MnCo3 (space group R-3m), -1% biaxial strain in the (0001) plane | SevenNet-0 (machine-learned potential) | E(ε) − E(0) 2.851 meV/atom | mean in-plane stress σ∥ (positive = tensile) -4.771 GPa
HfZrTi2O8 (space group P2) | PBEsol+U (remark: doubtful) | hole effective mass mh* harmonically averaged over directions 1.696 mₑ
InGa7Sb8 (space group P3m1) | PET-MAD-S 1.6+D3(BJ) (machine-learned potential) | softest optical mode frequency at q = 0 (negative if unstable) 21.73 cm^-1
Ag3Cu2NiSn2 (space group Pm) | GGA-PBE | atomic volume 16.8 Å³/atom
SiGe (space group Imm2) | LDA | enthalpy of formation 0.02 eV atom⁻¹
AuCuSn2 (space group P-6m2) | GGA-PBE | atomic volume 21.5 Å³/atom
MoReTe4 (space group P-6m2) | GGA-PBEsol | net magnetic moment μ 0.01 Bohr magnetons per atom
ScPb2TaSe6 (space group Fm-3m) | GGA-PBEsol | atomic volume 25.9 Å³/atom